crystal	space group	system	theory	remark	result
silver orthothiophosphate (Ag3PS4)	I-42m	-3% biaxial strain in the (001) plane	PBEsol+D3	-	strain-induced change in total energy 5.428 meV atom⁻¹; average in-plane normal stress (+ tensile, − compressive) -1.548 GPa
cobalt silicide (Co3Si)	P63/mmc	-1.5% uniaxial strain along [1-100]	GFN1-xTB (tight binding)	-	strain-induced change in total energy 1.604 meV atom⁻¹; σ_uniaxial (tensile > 0) -3.342 GPa
stannous telluride (SnTe)	Pnma	+1.6% biaxial strain in the (100) plane	r2SCAN+rVV10	-	strain-induced change in total energy 3.484 meV atom⁻¹; average in-plane normal stress (+ tensile, − compressive) 1.049 GPa
Al2 As2 Ga3 N3	C2	-1.5% biaxial strain in the (001) plane	SevenNet-0 (machine-learned potential)	-	strain-induced change in total energy 2.281 meV atom⁻¹; average in-plane normal stress (+ tensile, − compressive) -1.580 GPa
InGeTe3	P-31m	+1% biaxial strain in the (0001) plane, other dimensions held	r2SCAN+rVV10	-	strain-induced change in total energy 1.851 meV atom⁻¹; average in-plane normal stress (+ tensile, − compressive) 0.994 GPa
UCoGa intermetallic	P-62m	+1.6% biaxial strain in the (0001) plane	MACE-MPA-0 (machine-learned potential)	-	strain-induced change in total energy 3.333 meV atom⁻¹; average in-plane normal stress (+ tensile, − compressive) 1.951 GPa
barium lutetium tungsten oxide (Ba2LuWO6)	P4/mmm	-2% uniaxial strain along [100]	MACE-MPA-0 (machine-learned potential)	-	strain-induced change in total energy 4.114 meV atom⁻¹; σ_uniaxial (tensile > 0) -4.493 GPa
hafnium vanadium carbide (HfV2C2)	R-3m	+3% uniaxial strain along [11-20]	PET-OMAD-S (machine-learned potential)	-	strain-induced change in total energy 9.813 meV atom⁻¹; σ_uniaxial (tensile > 0) 9.254 GPa
corundum-type V2O3	R-3c	+1% biaxial strain in the (11-20) plane	MACE-MPA-0 (machine-learned potential)	-	strain-induced change in total energy 1.565 meV atom⁻¹; average in-plane normal stress (+ tensile, − compressive) 2.379 GPa
Cd2SeTe	P-4m2	+2% uniaxial strain along [100]	CHGNet 0.3.0+D3(BJ) (machine-learned potential)	-	strain-induced change in total energy 0.267 meV atom⁻¹; σ_uniaxial (tensile > 0) 0.064 GPa
cadmium zinc tin oxide (CdZn3SnO6)	R3m	+4.5% shear strain between [1-100] and [0001]	GGA-PBEsol	-	strain-induced change in total energy 2.530 meV atom⁻¹; shear stress component 1.429 GPa
WMoO6	R3m	-0.5% biaxial strain in the (0001) plane	GGA-PBEsol	-	strain-induced change in total energy 0.553 meV atom⁻¹; average in-plane normal stress (+ tensile, − compressive) -1.162 GPa
rubidium yttrium indium bromide (RbYIn2Br6)	R3	+1.6% biaxial strain in the (10-10) plane, other dimensions held	GGA-PBEsol	-	strain-induced change in total energy 1.426 meV atom⁻¹; average in-plane normal stress (+ tensile, − compressive) 0.405 GPa
Nb6CuAsP	P-6	-1.2% biaxial strain in the (0001) plane	PET-MAD-S 1.6 (machine-learned potential)	-	strain-induced change in total energy 4.780 meV atom⁻¹; average in-plane normal stress (+ tensile, − compressive) -3.921 GPa
S1 Te5 Zr4	C2/m	+3% biaxial strain in the (010) plane, other dimensions held	PET-OMAD-S (machine-learned potential)	-	strain-induced change in total energy 16.08 meV atom⁻¹; average in-plane normal stress (+ tensile, − compressive) 3.004 GPa
ZrS	P4/nmm	+1% uniaxial strain along [100]	MACE-MPA-0 (machine-learned potential)	-	strain-induced change in total energy 0.736 meV atom⁻¹; σ_uniaxial (tensile > 0) 1.304 GPa
TaCoNi2 intermetallic	Amm2	+3% biaxial strain in the (001) plane, other dimensions held	CHGNet 0.3.0 (machine-learned potential)	-	strain-induced change in total energy 23.02 meV atom⁻¹; average in-plane normal stress (+ tensile, − compressive) 9.287 GPa
gamma′-trinickel aluminide	-	+1.6% uniaxial strain along [111], other dimensions held	EAM (force field)	-	strain-induced change in total energy 3.133 meV atom⁻¹; σ_uniaxial (tensile > 0) 5.617 GPa
SrAg2AuGa4 intermetallic	I4/mmm	+1.2% uniaxial strain along [001]	GGA-PBEsol	doubtful	strain-induced change in total energy 0.278 meV atom⁻¹
TiCu2Al intermetallic	P63/mmc	-0.75% biaxial strain in the (0001) plane	EAM (force field)	-	strain-induced change in total energy 0.852 meV atom⁻¹; average in-plane normal stress (+ tensile, − compressive) -1.232 GPa
GdSn3	P4/mmm	-1% uniaxial strain along [110]	CHGNet 0.3.0 (machine-learned potential)	-	strain-induced change in total energy -0.247 meV atom⁻¹; σ_uniaxial (tensile > 0) 0.070 GPa
Al1 B5 N6	P3m1	-2.4% biaxial strain in the (10-10) plane	r²SCAN	-	strain-induced change in total energy 23.16 meV atom⁻¹; average in-plane normal stress (+ tensile, − compressive) -23.85 GPa
Al3 Au2 Hf1 Pt1 Zr2	Amm2	-4.5% biaxial strain in the (001) plane	SevenNet-0 (machine-learned potential)	-	strain-induced change in total energy 18.87 meV atom⁻¹; average in-plane normal stress (+ tensile, − compressive) -3.419 GPa
layered LiCrO2	R-3m	+0.8% uniaxial strain along [0001]	MACE-MPA-0 (machine-learned potential)	not the ground state	strain-induced change in total energy 0.337 meV atom⁻¹; σ_uniaxial (tensile > 0) 1.490 GPa